Crystal, Space group, Case, Theory, Remark, Result
atomic N adsorbed on Ir(100), -, -, rev-vdW-DF2, -, "net QTAIM charge on the adsorbate -0.81 e; adsorbate-induced work function change, one adsorbate per 1.19 nm² 0.01 eV; harmonic ν_max of the adsorbate 412 1/cm"
bare monoclinic HfO2(-111), -, "one impact of a neutral 35 eV Ar atom, incident along the normal, aimed at a point 0.1 Å from the highest Hf atom, on a line that passes 1.69 Å from O at the top and 0.10 Å from Hf 0.9 Å below the top, slab at 0 K", r²SCAN molecular dynamics, "the total energy wasn't well conserved; one trajectory, not a mean", energy of the most energetic O recoil in the target 2.76 eV; energy of the most energetic Hf recoil in the target 16.43 eV
"capacitor stack at 0 V (film: wurtzite Al0.86Sc0.14N (0001), both electrodes: W-terminated WN (0001))", -, "t = 8 cation layers, ordered zigzag chains of minority cations, WN (NiAs type) strained to film, monodomain, abrupt interfaces", r²SCAN+rVV10, not checked against measurements, "polarization along the film normal for the mid-film geometry at zero electric field, with respect to the layered hexagonal structure 125.8 μC/cm²; electric displacement field at the center of the film 127.8 μC/cm²; out-of-plane strain ε33 at the film's midplane (reference: bulk at the same in-plane lattice) 0.2 %; mean out-of-plane polar cation–anion off-centring in the bulk material 0.56 angstrom"
interstitial H near the Al2O3/Ge(001) interface, -, "0.2 Å into the Ge from interface 1, the upper (001) face of Ge against Al2O3, bonded to 1 O at charge +1, bonded to 1 Ge at charge -1, Fermi level at the VBM of Ge, against H2 molecules", r²SCAN, one site in one model; its depth differs with its charge; not checked against measurements, defect formation energy in charge state +1 -0.63 eV
gaseous GeF2(OH)2, -, name: difluorodihydroxygermane, binary-encounter-Bethe (BEB) theory on Hartree-Fock orbitals with an ωB97M-V threshold, this method missed its lab check, maximum total electron ionization cross section σ_max 7.42 Å²
cubic GaSb, F-43m, "Ga recoil, 144-atom simulation box at 0 K, individual trajectory at recoil energy 6.91 eV, 4 bonded Sb neighbours, impulse along [0.34 0.92 -1] at 49° to the direction towards one of them, Ga atom 4.2 Å forward along the recoil axis and 1.1 Å off it", r²SCAN molecular dynamics, -, excess potential energy over the defect-free crystal at t = 5.19 fs 0.18 eV; excess potential energy over the defect-free crystal at t = 7.79 fs 0.37 eV; excess potential energy over the defect-free crystal at t = 13.14 fs 0.91 eV; excess potential energy over the defect-free crystal at t = 18.74 fs 1.52 eV; excess potential energy over the defect-free crystal at t = 27.8 fs 2.14 eV; excess potential energy over the defect-free crystal at t = 40.91 fs 2.32 eV
near-interface V_O–N complex for a-Al2O3 on ZnO(11-20), -, "within non-crystalline Al2O3, 0.5 Å from interface no. 1", HSE06, one site in one model; a lower structure may be missing; includes a wider rearrangement of the stack; not checked against measurements, "passivation energy ΔE_pass w.r.t. molecular N2 at EF − E_VBM = Eg/2 in ZnO (< 0 if exothermic) 2.98 eV; ΔE_pass for NH3 → 3/2 H2 passivation (exothermic < 0), EF at midgap of ZnO 4.09 eV"
HfZrO4, Pc, "Ti(Hf)–C(O), polar orthorhombic phase, Hf and Zr in alternate (001) planes, charge +2, at a 3-fold site of O, C1 symmetry, local vibrational mode: the only one", HSE06 at r²SCAN's lattice, "its lab check passed, but had no case like this", harmonic frequency 998 1/cm
"entrance-channel complex of gas-phase protonolysis, Sn(N(CH3)2)4 + N2H4 → Sn(N(CH3)2)3(NH2NH) + HN(CH3)2", -, spin-zero state, PBE0-D3(BJ)//ωB97X-D3(BJ), not checked against measurements, "H(298 K) − ΣH(free reactants, 298 K) -27.0 kJ mol⁻¹"
rhombohedral YOF, R-3m, Au(i), r²SCAN, the spin is unsure; a lower state may be missing; the guest may have taken a host atom's site, unpaired electron count at charge -1 0.0
H2 adsorbed on Al-terminated γ-TiAl(110) precovered with 8.8 H per nm², -, 1.37 nm² cell, r²SCAN+rVV10//rev-vdW-DF2, the same calculation in rev-vdW-DF2 missed its lab check on clean surfaces; the slab's lower magnetic state isn't used, "adsorption energy ΔE_ads (exothermic negative) 0.04 eV; E_ads − E_ads(clean surface), positive if weaker 0.08 eV"
HfSiO4, I41/amd, "N on O's site next to Si on Hf's site, charge -2, spin 1/2, about C1 symmetry, nucleus: Si with 1 N at 1.68 Å and 2 O at 1.77 to 1.79 Å, part of the defect and with the most spin", HSE06, the isotropic part lacks core polarization, eigenvalue of A(²⁹Si) closest to zero -2031 MHz; ²⁹Si A-tensor principal component of second-largest magnitude -2034 MHz; ²⁹Si A-tensor eigenvalue of greatest magnitude -2210 MHz
amorphous phase of In-Ga-Zn-O with 2:1:1 cation stoichiometry, -, "Ga atom (bonded to 4 O; 3.89 Å from the defect) at an O vacancy with one H 3.7 Å away (charge -1; as H on metal; the missing O was bonded to 1 In, 1 Ga and 1 Zn; the metals nearest to the vacant site are In at 2.2 Å, In at 2.6 Å, Ga at 3.3 Å, Zn at 3.6 Å and Ga at 3.8 Å)", LAK on r²SCAN geometries, "such values missed their lab check; a learned potential made the glass; it may ionize in a larger cell; metals trap two of the electrons, and in HSE06 such forms are almost never as stable as charge +1; includes a lasting rearrangement of the glass", ⁷¹Ga quadrupole coupling constant (C_Q) -19.4 MHz
cubic SiC, F-43m, "substitutional Fe on the Si site at the Si core of a Lomer dislocation, Burgers vector 1/2⟨110⟩, line along ⟨110⟩, glide plane (001), core structure: 5/7 ring, one defect per 12.3 Å of line", r²SCAN, the crystal between the cell's cores is strongly sheared, "shortest interatomic distance from Fe in the bulk crystal (charge state -1) 2.00 angstrom; Löwdin charge of Fe in the bulk, charge state -1 1.36 e; Hirshfeld-projected atomic moment of iron in the bulk for defect charge -1 3.64 Bohr magnetons"
Si2H6* → SiH3SiH2* + H* on the Si-terminated NbSi2(10-12) surface with 3.9 N(CH3)2/nm² preadsorbed, -, cell cross-section 1.53 nm^2, RPBE//rev-vdW-DF2, "the layer rearranges into a higher form than its reference, and a lower one may exist", "transition-state energy referenced to the vapor-phase reactant 1.04 eV; ETS(covered) − ETS(clean), both relative to the gas phase 1.16 eV"
diamond cubic Si, -, "Sn(Si)–Au(Si), total magnetic moment 1 μB for q = 0 and 0 μB for q = -1", HSE06, such values missed their lab check, "lattice relaxation energy in charge state 0, starting from the relaxed structure of charge state -1 0.14 eV; Huang-Rhys parameter for charge state 0, from the relaxed geometry of charge state -1 10; effective vibrational energy ħΩ of the charge 0 state along the 0/-1 configuration coordinate 14 meV; lattice relaxation energy in charge state -1, starting from the relaxed structure of charge state 0 0.14 eV; Huang-Rhys parameter for charge state -1, from the relaxed geometry of charge state 0 10; effective vibrational energy ħΩ of the charge -1 state along the 0/-1 configuration coordinate 14 meV"
Ru(C6H6)(chd) adsorbed on Ru(10-15) precovered with 1.2 chd per nm², -, "1.69 nm² cell, chd: 1,3-cyclohexadiene", optB88-vdW//rev-vdW-DF2, "the same calculation in rev-vdW-DF2 missed its lab check on clean surfaces; an adsorbate's ring lies on the surface, and has nearly left its metal", adsorption energy ΔE_ads (exothermic negative) -3.07 eV
otherwise H-saturated Ge(110) surface, -, "band of the Ge-H stretch of GeH bonded to three Ge (2 modes per cell) beside the reacting site before the step B2H6(g) → BH3* + BH3(g) (at two bonded surface atoms (bare Ge and bare Ge)), supercell cross-section 1.4 nm²", GGA-PBEsol, not checked against measurements, absolute IR intensity A per cell (E-field perpendicular to the surface) 26 km/mol
amorphous HfO2 sandwiched between TiN(001) electrodes, -, N atom (bonded to 4 Ti at 1.98 to 2.09 Å; 2.2 Å from the defect's centre; in the electrode's outer plane) at a Ti vacancy (in the electrode's outer plane) in a stack, r²SCAN ΔSCF, "atoms' shifts narrowly missed their lab check; one small model of the interface; the stack has a lower, rebuilt form", XPS binding-energy shift of N 1s from the same atom's defect-free value -0.68 eV
a Ge vacancy near the interface of SiO2 on Si0.75Ge0.25(110) strained to Si, -, "4.8 Å into the Si0.75Ge0.25 from interface 1, at a site bonded to 1 Ge + 3 Si", HSE06, one site in one model; one charge is only metastable; the defect moves or rebonds away from this site; its rebonding leaves an atom further out short of a bond; not converged with the cell's size; this method missed its lab check, "ET,vert(-3→-4) − EV(Si0.75Ge0.25) 1.46 eV; reorganisation energy released in charge state -4 after vertical charge transition from -3 0.27 eV; ET,vert(-4→-3) − EV(Si0.75Ge0.25) 1.03 eV; reorganisation energy released in charge state -3 after vertical charge transition from -4 0.15 eV; total mass-weighted displacement, -3/-4 3.4 amu^½ Å"
fluorinated β-phase Ga2O3(010) with 11.6 F per square nanometre, -, "ligand transfer F* + GeCl4 → Cl* + GeFCl3, which hands Cl to a top Ga atom (originally bonded to 3 F and 2 O), 1.37 nm^2 surface supercell", r²SCAN+rVV10, "not checked against measurements; the surface is metastable, as it has a lower form", "energy of the deepest well located, relative to the separated reactants -1.43 eV"
cubic diamond (C), -, "Cr(C), total magnetic moment 2 μB for q = 0 and 1 μB for q = -1", HSE06, such values missed their lab check, "lattice relaxation energy in charge state 0, starting from the relaxed structure of charge state -1 0.03 eV; Huang-Rhys parameter for charge state 0, from the relaxed geometry of charge state -1 0.32; effective vibrational energy ħΩ of the charge 0 state along the 0/-1 configuration coordinate 88 meV; lattice relaxation energy in charge state -1, starting from the relaxed structure of charge state 0 0.03 eV; Huang-Rhys parameter for charge state -1, from the relaxed geometry of charge state 0 0.32; effective vibrational energy ħΩ of the charge -1 state along the 0/-1 configuration coordinate 88 meV"
gaseous Sn(dmae)2, -, name: bis(2-dimethylaminoethoxo)tin, ωB97M-V without VV10//ωB97X-D3(BJ), not checked against measurements, isotropic static electronic polarizability 24.8 Å3
amorphous In-Ga-O with In:Ga = 1:2, -, "Ga atom (bonded to 4 O; 3.72 Å from the defect) at interstitial H (charge +1; as a hydroxyl; nearest metals Ga at 2.6 Å, Ga at 2.6 Å, Ga at 2.7 Å, Ga at 3.1 Å and In at 3.3 Å)", LAK on r²SCAN geometries, "such values missed their lab check; a learned potential made the glass; includes a lasting rearrangement of the glass; the sign means little, as η is near 1", ⁷¹Ga quadrupole coupling constant (C_Q) -24.4 MHz
MoOCl4* + H* → MoOCl3* + HCl* on Mo/Si-terminated tetragonal MoSi2(110), -, -, harmonic transition-state theory on r²SCAN+rVV10//rev-vdW-DF2, the same calculation in rev-vdW-DF2 missed its lab check on barriers, "log10 k_fwd (s⁻¹ per site, unit coverages) at 200 °C -0.5; log10 k_fwd (s⁻¹ per site, unit coverages) at 300 °C 2.0; log10 k_fwd (s⁻¹ per site, unit coverages) at 400 °C 3.7; log10(k_rev/s⁻¹) at 300 °C, per site at unit coverages 5.2"
2H-MoS2, -, "v(S)–C(S), 2H polytype, at the measured lattice, charge 0, C3v symmetry, local vibrational mode: the highest of 2, 2-fold degenerate", r²SCAN, -, proportion of the vibrational mode's kinetic energy localised on the carbon of the defect 0.93; mode KE fraction on one Mo at 1.96 Å from defect C (max. of 3 values) 0.02; kinetic energy fraction of the mode localized on the 2nd largest contributor of the 3 Mo neighbors at 1.96 Å from the defect C 0.02; kinetic energy fraction of the mode localised on the 3rd largest contributor of the 3 Mo neighbours at 1.96 Å from the defect C 0.02
beta-Si3N4, P63/m, "Rh(i), charge -2, spin 1/2, about C3h symmetry, nucleus: N with 3 Si at 1.73 to 1.74 Å, 6.0 Å from the atom with the most spin, mean of 6 alike", HSE06, this charge is never the stable one, principal component of A(¹⁴N) with the smallest absolute value 1.42 MHz; nitrogen-14 hyperfine interaction tensor eigenvalue with the middle absolute value 1.42 MHz; largest-magnitude principal component of the nitrogen-14 hyperfine interaction 1.67 MHz; core polarisation term of the ¹⁴N isotropic HFCC -0.03 MHz
interstitial H in amorphous In-Sc oxide (In:Sc = 5:1), -, mean over sites, HSE06, a learned potential made the glass; not checked against measurements; only 4 of 12 sites gave a value; in r2SCAN it would probably ionise first at most sites, "lowest saddle-point energy relative to the metal-bound H state for a single hop to a hydroxyl, q = -1 1.02 eV"
amorphous phase of In-Ga-Zn-O with 2:3:1 cation stoichiometry, -, "In atom (bonded to 5 O; 2.89 Å from the defect) at an O vacancy (charge +2; the missing O was bonded to 2 In, 1 Ga and 1 Zn; nearest metals In at 2.3 Å, Zn at 2.3 Å, In at 2.9 Å, Ga at 2.9 Å and Ga at 3.4 Å)", HSE06 on r²SCAN geometries, "such values missed their lab check, which had only other elements; a learned potential made the glass", quadrupole coupling constant C_Q of ¹¹⁵In 202 MHz
a-MgAl2O4, -, "reaction Mg-O + HF → Mg-F + H-O of one molecule with one Mg-O bond, at one 1.96 Å bond picked for a low transition state, with the attacked Mg bonded to 5 O, and the leaving O to 2 Al and 1 Mg at angles of 109° and 133° to the bond, before the molecule comes", r²SCAN+rVV10, a learned potential made the glass, net charge on the attacked Mg by Bader partitioning 1.69 e; partial charge (Bader) on the leaving O -1.66 e
trigonal Ni2Al3, P-3m1, "(11-20) cleavage, D5₁₃, cleaved between planes 2.00 Å apart, Ni and Al outermost on both faces", r²SCAN, -, cleavage stress σ at an opening of 1.05 Å (unrelaxed) 20.5 GPa; cleavage stress σ at an opening of 1.4 Å (unrelaxed) 14.8 GPa; cleavage stress σ at an opening of 1.9 Å (unrelaxed) 7.43 GPa; cleavage stress σ at an opening of 2.6 Å (unrelaxed) 2.35 GPa; cleavage stress σ at an opening of 3.6 Å (unrelaxed) 0.47 GPa
MoP, P-6m2, "Cr migration by the vacancy mechanism, on Mo's site, paired with a vacancy of Mo", RPBE on r²SCAN geometries, -, Cr magnetic moment in the lowest-energy configuration 0 Bohr magnetons